First-principles data

SevenNet-l3i5 (machine-learned potential) run on Ta5Rh (space group Cmmm), neutral Ta vacancy (next to 4 Rh and 4 Ta), 36-atom simulation cell, Ta-rich chemical potentials finished: formation energy E_f = 2.08 eV
DFT-r2SCAN run on Mg14AlSn (space group P312), neutral Mg vacancy (next to 1 Al, 10 Mg and 1 Sn), 48-atom cell, from the pure elements finished: formation energy E_f = 0.71 eV
DFT-PBEsol run on HfNbNiSi2 (space group C2/m), (010) slab, film thickness 7.6 Å finished: γ_surf = 2.62 J/m2
optB88-vdW run on YRh2Zn4 (space group P42/mnm), (100) surface, 7.4 Å film (remark: doubtful) finished: DOS within ~0.2 eV of E_F = 0.423 states/eV per atom